Q: What does rev-vdW-DF2 on r2SCAN+rVV10 geometries give for one Ne atom in amorphous phase of HfO2 (lowest-energy site in one cell, centered 1.71 Å from the nearest atom of the pristine glass, shortest contact Ne–O 2.43 Å) (remark: not checked against measurements; a learned potential made the glass; bonds of the glass change)?
A: The solution energy (from the free gas, negative if bound) is 1.21 eV.

Task: estimate the r2SCAN+rVV10//rev-vdW-DF2 result for dissociation of adsorbed HCl into Cl* and H* on Mo(110) at a Cl precoverage of 5.3 nm⁻² (A = 1.12 nm²) (remark: not checked against measurements; an adsorbed state may be short-lived; the layer rearranges into a higher form than its reference, and a lower one may exist).
Answer: reaction energy (each species adsorbed separately) -2.06 eV

Q: What does DFT-PBEsol give for the band of the bend of OH bonded to Si (mixed with the Si-O stretch of OH bonded to Si; one mode per cell) at the reacting site before the step O-H* + SiMe3(NMe2) → O-SiMe3* + HNMe2 on dried amorphous SiO2, with strained, exposed Si and 1.4 free OH per nm² (1.5 nm² cell) (remark: such values missed their lab check in r2SCAN+rVV10; one small patch, and a learned potential made the glass)?
A: The harmonic wavenumber is 832 cm-1.

Task: estimate the r2SCAN+rVV10 result for SiMe3(NHSiMe3) adsorbed on bare amorphous InGaZnO4 (undissociated, 0.86 molecules/nm²) (remark: one small patch, and a learned potential made the glass; a bond of the surface opens).
Answer: shortest bond from adsorbate N to surface Ga 1.99 Å, shortest hydrogen bond (N-H···O, from the adsorbate's H to the acceptor) 1.85 Å, largest change in Si-N bond length on adsorption 0.106 Å, largest change in N-H bond length on adsorption 0.042 Å and largest change in Si-C bond length on adsorption -0.019 Å

Q: What does DFT-HSE06 give for Al_i in tetragonal barium titanium oxide (P4mm) (chemical potentials referenced to the elemental phases) (remark: the perfect host is probably unstable at 0 K; a lower state may be missing; not checked against measurements)?
A: The formation energy with Fermi level in mid gap is -2.07 eV, the most stable charge with Fermi level in mid gap is 3 e and the formation energy with Fermi level at valence band top (charge +3) is -7.12 eV.

Task: estimate the optB88-vdW//rev-vdW-DF2 result for the reaction Ti(CH3)2(Cp)* → Ti(CH3)(Cp)* + CH3* on N/Ti-terminated TiN(100) (remark: the same calculation in rev-vdW-DF2 missed its lab check).
Answer: activation barrier from the adsorbed reactant 1.13 eV

Q: What does r2SCAN+rVV10 give for the reaction Hf(CO)* + CO(g) → Hf(CO)2* at a top Hf atom (originally bonded to 6 F) on HfF4(100) facet (cell area 1.52 nm²) (remark: not checked against measurements)?
A: The reaction energy of the ligand's uptake is -0.39 eV.

Task: estimate the rev-vdW-DF2 result for the reaction Ru(acac)* + H* → Ru* + Hacac* on Ru/Si-terminated CsCl-type RuSi(110) (Hacac: acetylacetone (enol), acac: acetylacetonate) (remark: this method missed its lab check; only an estimate, as no saddle converged).
Answer: activation barrier from the separately adsorbed reactants 1.61 eV

Q: What does rev-vdW-DF2 give for the surface reaction CH3O_ads → HCHO_ads + H_ads on Al3Sc(111), Al/Sc termination?
A: The C-H distance in the transition state (breaking bond) is 1.72 Å, the magnitude of the transition state's imaginary frequency (rigid slab) is 894 cm-1, the net Bader charge on the adsorbate in the transition state is -1.69 e and the zero-point correction to the forward barrier is -0.19 eV.

Q: What does r2SCAN+rVV10 give for HfO2:Y (6.25 cat%) in the monoclinic P21/c phase with compensating V_O on 1.56% of sites (in-plane lattice fixed to the polar phase's (001) plane at +3% biaxial strain, most stable orientation of this phase, one Hf30Y2O63 special quasirandom structure)?
A: The effective coordination number of Y is 6.3, the mean bond length of Y is 2.241 Å, the effective coordination number of Hf is 6.6, the mean bond length of Hf is 2.129 Å, the effective coordination number of O is 3.4 and the mean bond length of O is 2.136 Å.

Task: estimate the transition-state theory on rev-vdW-DF2//r2SCAN+rVV10 result for the reaction HfCp(NMe2)3 → Hf(C5H5)(NMe2)2* + NMe2* (HfCp(NMe2)3 = (cyclopentadienyl)tris(dimethylamido)hafnium) at a full inhibitor layer of aniline (bound by aniline → C6H6N* + ½ H2; 1.9 per nm²) on clean Ru(0001) (1.57 nm² supercell, gas pressure 10 Pa) (remark: not checked against measurements; an unconfirmed saddle; with estimated vibrations).
Answer: log10 of the net rate per site in s⁻¹, ignoring competing reactions (150 °C) -23.0, log10 of the net rate per site in s⁻¹, ignoring competing reactions (250 °C) -19.9 and log10 of the net rate per site in s⁻¹, ignoring competing reactions (350 °C) -17.8

Task: estimate the DFT-r2SCAN result for the Σ13 (31-40) twin boundary in WC-type TaN (remark: not checked against measurements; a lower structure may exist).
Answer: grain boundary energy 2.089 J/m² and excess volume per area 0.30 Å